[HSE06] LiSrP (No. 187), (11-20) slab, 10.6 Å film: electron affinity = 2.4 eV